DFT-r2SCAN gives SrCa2Cr3Ni3P6 (F222) a longest Sr bond length in the first coordination shell of 3.416 Å.
DFT-r2SCAN gives SrCaIrAuIn4 (P1) (under biaxial strain of +1% in the (001) plane) a longest Sr bond length in the first coordination shell of 3.666 Å and a strain along the (001) plane normal of -1.034 %.
DFT-r2SCAN gives Sr3Zn4Si2 (C2/m) (+1.5% biaxial strain in the (001) plane) a longest Sr bond length in the first coordination shell of 3.465 Å and a strain along the (001) plane normal of -0.780 %.
DFT-r2SCAN gives Sr3RuO6 (C2/m) (uniaxial [100] strain of -1%) a longest Sr bond length in the first coordination shell of 2.568 Å and a mean strain normal to the load axis of 0.278 %.
DFT-r2SCAN predicts that SrTiN2O8 (C2/c) (under biaxial strain of -1.2% in the (100) plane) has a longest Sr bond length in the first coordination shell of 2.727 Å and a strain along the (100) plane normal of 0.972 %.
DFT-r2SCAN gives antiperovskite Sr3GeO (Pnma) (uniaxial [010] strain of +2.4%) a longest Sr bond length in the first coordination shell of 2.628 Å and a mean strain normal to the load axis of -0.482 %.
DFT-r2SCAN predicts that Sr2MnO3 (C2/c) (under biaxial strain of -1% in the (001) plane) (remark: not the ground state) has a longest Sr bond length in the first coordination shell of 2.793 Å and a strain along the (001) plane normal of 0.894 %.